wurtzite GaN (P63mc), interstitial W, charge +2, spin 1, about Cs symmetry, nucleus: Ga with 4 N at 1.90 to 2.00 Å, 2.84 Å from the atom with the most spin, mean of 2 alike by DD-PBE0 on HSE06 geometries (remark: the isotropic part lacks core polarization) → isotropic hyperfine parameter a(⁶⁹Ga) 33.1 MHz, dipolar hyperfine coupling T(⁶⁹Ga) (A∥ = A_iso + 2T) 2.00 MHz
β-Ga2O3 (C2/m), Hg on Ga's site, charge +1, spin 1, on the Ga site with 6 O at a mean 2.00 Å, about Cs symmetry, nucleus: Ga with 4 O at 1.82 to 1.86 Å, 3.39 Å from the atom with the most spin, mean of 2 alike by HSE (remark: the isotropic part lacks core polarization) → isotropic hyperfine parameter a(⁶⁹Ga) -19.2 MHz, dipolar hyperfine coupling T(⁶⁹Ga) (A∥ = A_iso + 2T) 0.95 MHz